[HSE06] Pt9Al2Sn (P-3m1): ΔEf = -0.73 eV/atom
[r²SCAN] La3SnO (Pm-3m), -1.6% biaxial strain in the (001) plane: V/N = 25.4 A^3/atom
[PET-OMAD-S (machine-learned potential)] InY3N (Pm-3m, cubic): B0 = 87 GPa
[r²SCAN] Cu2Ga2STe3 (C2): V/N = 24.9 A^3/atom